First-principles data

formula & space group & theory & remark & ΔH$_f$ [eV atom⁻¹] \\
\hline
Li$_4$KNBr$_2$ & #166 & HSE06 & doubtful: it includes the strain energy of another functional's geometry & -1.04 \\
In2Ga2AlSb5 & R3m & HSE06 & doubtful: it includes the strain energy of another functional's geometry & -0.23 \\
AlGaAsSb & #156 & MS-PBEl & - & -0.28 \\
Zn$_2$BeSTe$_2$ & #186 & HSE06 & - & -0.66 \\
Zn$_5$SSe$_3$Te & #160 & r2SCAN & - & -0.48 \\
manganese mononitride & #189 & SevenNet-0 (machine-learned potential) & - & -0.12 \\
AgCuBa$_2$O$_3$ & #8 & r2SCAN & - & -1.74 \\
ordered RhCd$_{0.5}$Zn$_{1.5}$ & #65 & revTPSS & doubtful: it includes the strain energy of another functional's geometry & -0.29 \\